Simulation summary

RPBE//rev-vdW-DF2 run on ALD surface step CH3OH* + F* → CH3O* + HF* on Mo(110) with 10.7 nm⁻² of preadsorbed F, supercell area of 1.12 nm² (remark: an adsorbed state may be short-lived; the layer has a lower arrangement that the search missed; the top lies below the separated reactants or products) finished: reverse barrier referenced to the products adsorbed separately = 0.20 eV